At the r2SCAN+rVV10 level, the cesium lithium rhenium bromide CsLiReBr₆ (space group P3̄1c) shows an occupation n_5p per Cs atom of 6.0, a DOS-weighted average of E − E_VBM over occupied Cs 5p states of -7.50 eV, an occupation n_5d per Re atom of 5.1, a DOS-weighted average of E − E_VBM over occupied Re 5d states of -2.75 eV, an occupation n_4p per Br atom of 5.4 and a DOS-weighted average of E − E_VBM over occupied Br 4p states of -2.15 eV. According to r2SCAN+rVV10, AlAsIn₂Se₃ (space group Cm) has an occupation n_4p per As atom of 3.8, a DOS-weighted average of E − E_VBM over occupied As 4p states of -2.87 eV, an occupation n_4p per Se atom of 4.5 and a DOS-weighted average of E − E_VBM over occupied Se 4p states of -2.74 eV.